First-principles data

We ran rev-vdW-DF2//r²SCAN+rVV10 on the reaction MoOCl4 → MoOCl3* + Cl* at a full inhibitor layer of aniline (bound by aniline → C6H6N* + ½ H2; 2.0 per nm²) on clean tungsten (110) surface (cell footprint 1.48 nm²) (remark: not checked against measurements) and found that its transition-state energy relative to the separated reactants is -4.48 eV, its ETS − EIS, with the adsorbed state as initial state (IS) is 0.58 eV and its ΔEr for forming the adsorbed products from the non-interacting reactants is -4.78 eV.
When the reaction Ga* + 3 F* + 2 H(Me2amd)(g) → Ga vacancy + GaF(Me2amd)2(g) + 2 HF(g) (Me2amd = N,N'-dimethylacetamidinate) at a top Ga atom (originally bonded to 5 F) on GaF3(01-12) slab at its fivefold-coordinated site (simulation cell with a 2.01 nm² cross-section parallel to the surface) is calculated with RPBE//r²SCAN+rVV10 (remark: r2SCAN+rVV10 missed its lab check on which materials etch), the overall reaction energy per removed atom is 2.25 eV.
We ran r²SCAN + Boltzmann transport with a constant mean free path on monoclinic Ta2Se3 (P2_1/m) (r2SCAN-optimized geometry with lattice parameters b < a < c) (remark: this method missed its lab check; the bands' parts of the mean Hall coefficient nearly cancel, so unequal scattering could change even its sign; so anisotropic that a polycrystal's value can lie far from the mean) and found that its 1/(e·abs(mean RH)) at 295 K is 1.72 ×10²² cm⁻³ and its Hall mobility per nanometre of carrier mean free path (T = 295 K) is 0.954 cm²/(V s).
When the reaction Al-N + H2 → Al-H + H-N of one molecule with one Al-N bond in amorphous AlN (at one 1.9 Å bond picked as typical, with the attacked Al bonded to 4 N, and the leaving N to 4 Al at angles of 112°, 116° and 121° to the bond) is calculated with PBE0-D3(BJ) on r²SCAN+rVV10 geometries (remark: barely checked against measurements; a learned potential made the glass; probably about 0.2 eV too low, to judge by coupled cluster on molecules; the search is unsure in glasses with a metal; the attacked bond doesn't fully break), the transition state energy ETS (referenced to the free gas and pristine glass) is 2.19 eV and the activation energy Ea from the lowest-energy pre-reaction state at the bond is 1.21 eV.